Compound & System & Method & Remark & ¹⁷O Fermi contact term [MHz] & ¹⁷O hyperfine principal value (smallest in magnitude) [MHz] & Principal value of A(¹⁷O) with the second-largest magnitude [MHz] & Largest-magnitude principal value of the ¹⁷O hyperfine tensor [MHz] \\
\hline
non-crystalline In-Ga oxide of metal composition In:Ga = 1:5 & O atom (neighbours Ga at 1.89 Å (which has 3 O), Ga at 1.90 Å (4 O), Ga at 1.92 Å (4 O); 2.17 Å from the defect) at an O vacancy holding one H (charge 0; as H on metal; the missing O was bonded to 1 In and 2 Ga; nearest metals Ga at 1.7 Å, In at 1.9 Å, Ga at 2.3 Å, Ga at 3.3 Å and In at 3.4 Å) & LAK on r2SCAN geometries & not checked against measurements; a learned potential made the glass; this form is never the stable one in HSE06 & -88.0 & -79.0 & -79.0 & -107 \\